Computed values

According to r2SCAN+rVV10, the band of the Si-O stretch of OH bonded to Si (the higher in wavenumber of 2 such; one mode per cell) at the reacting site after the step Mg-O-H* + Hf(NMe2)4 → Mg-O-Hf(NMe2)3* + HNMe2 (earlier: MgCp2 binds at O-H and loses Cp as CpH, then H2O replaces the grafted group's Cp with OH, releasing CpH) on α-cristobalite SiO2(101) with 4.9 single silanols per nm² (1.6 nm² cell) (remark: the product may have lower forms) has an average length of the stretching bonds of 1.605 angstrom and a bond-projected interatomic force constant in Cartesian coordinates of 29.6 eV/Å².